1. S1 Se3 Ta1 W1 (P3m1): DFT-r2SCAN N(E) within ~0.4 eV of E<sub>F</sub> 0.339 states/eV per atom